When the P$_{Ge}$ defect in diamond-cubic germanium (defect charge of +1) is calculated with DFT (PBEsol), the separation between the phosphorus atom and each of its 4 nearest germanium atoms is 2.44 angstrom.